Computed values

compound & space group & system & method & result \\
\hline
Ba2HfO4 & I4/mmm & O vacancy & the study of a defect in HSE06 (on r2SCAN+rVV10's structures) & donor level below the CBM (HSE06) 0.75 eV; distance of the deepest charge transition level from the closer band edge, calculated with HSE06 2.01 eV \\
RhCuBe2 & P4/mmm & - & r²SCAN & volumetric mass density 7.61 g/cm^3; E_compound − E_competing phases -3 meV/atom; atomization energy per atom 4.69 eV atom⁻¹; electronic DOS g(E_F) 0.28 per eV per atom \\
ZrTaSi & I4/mmm & - & PBEsol & calculated electronic band gap 0.00 eV \\
La3Pt8Ga3 & C2/m & - & r²SCAN & bulk modulus K 129 GPa \\
Sn(SCN)2 & P-1 & (100) surface & the study of adsorption in HSE06 (starting from r2SCAN+rVV10's structures) & HSE06 ΔE_ads(H) 1.07 eV \\
InSb3Se6 & R3m & (0001) surface plane & r2SCAN+rVV10 & γ_surf 0.16 J/m2 \\
CaRhBi2 & Cmcm & - & r2SCAN+rVV10 & ΔH_f -0.53 eV atom⁻¹ \\
CdGaON & Pca21 & - & HSE06 & calculated electronic band gap 1.67 eV \\
Ce2Ni5B4 & C2/m & (001) surface plane & RPBE & hydrogen adsorption energy calculated with the RPBE functional -0.82 eV \\
Hg2Cd2ZnTe5 & I-4m2 & - & r2SCANh & volume per atom 33.8 Å3/atom \\
CaTi2O4 & Cmcm & (110) surface plane & PBEsol & E_vac − E_F 2.31 eV \\
Mn2FePb3 & Cmmm & - & r²SCAN & ΔH_f 0.17 eV atom⁻¹ \\
KAg9Zn2 & I41/amd & - & r²SCAN & volume per atom 19.1 Å3/atom \\
BaCaMg2P2F2 & P4/nmm & (104) surface plane & r²SCAN & valence band maximum below the vacuum level 3.73 eV \\
Na3CuI4 & Pmn21 & - & r²SCAN & ε_STH − ε_VBM 0.71 eV; self-trapped hole (STH) binding energy 0.32 eV \\
rock-salt ScS & Fm-3m & - & r2SCAN+rVV10 & bulk modulus K 110 GPa \\